Computed values

DFT (PBE) gives L10 FePd [P4/mmm] (at 5 GPa) a net spin moment of 1.65 μB/atom. When FePd (disordered fcc, Fm-3m) at ambient pressure is measured, the saturation moment per atom is 1.5 μB (298 K, atomically disordered).